DFT-PBEsol run on FeSn4 in P4/mcc finished: elastic constant C44 = 33.62 GPa, Poisson's ratio (Hill average) = 0.302, longitudinal speed of sound in a polycrystal = 3.694 km/s, transverse speed of sound in a polycrystal = 1.967 km/s, elastic Debye temperature = 233.6 K
optPBE-vdW run on As2In3P in Pm finished: formation energy = -0.22 eV per atom
r2SCAN+rVV10 run on FeI4Rb2 in P2_1, neutral rubidium monovacancy (V_Rb) (7-fold site), 28-atom cell, from the pure elements (remark: doubtful: it includes the strain energy of another functional's geometry) finished: formation energy = 3.23 eV
PET-MAD-S 1.6 (machine-learned potential) run on N5V4 in I4/m finished: volume = 9.0 Å³ per atom
hybrid DFT (HSE06) run on P2Rh2Sr in I4/mmm, neutral strontium monovacancy (V_Sr), 25-atom cell, from the pure elements (remark: doubtful: it includes the strain energy of another functional's geometry) finished: formation energy = 2.44 eV
MACE-MPA-0 (machine-learned potential) run on NNbTa in P-3m1 finished: formation energy = -0.85 eV per atom
DFT-PBEsol run on rock-salt NbC in Fm-3m, N substituting for C, 1 in 27 finished: density of states within about 0.4 eV of the Fermi level = 0.365 states/eV per atom
DFT (r2SCAN) run on N4TaTi4 in I4/m, titanium-site tungsten (W_Ti), 1 in 16 finished: density of states within about 0.4 eV of the Fermi level = 0.381 states/eV per atom
DFT (r2SCAN) run on SrPbGe in Pnma finished: formation energy = -0.43 eV per atom
MACE-MPA-0 (machine-learned potential) run on In2Al2AsSb3 in P3m1, (11-20) surface, 8.8 Å film finished: surface energy = 0.40 J/m²
DFT (LDA) run on MgSTe5Zn5 in Pm (remark: doubtful: it includes the strain energy of another functional's geometry) finished: formation energy = -0.39 eV per atom
DFT (LDA) run on ZrTi5C6 in C2/m finished: density of states within about 0.4 eV of the Fermi level = 0.166 states/eV per atom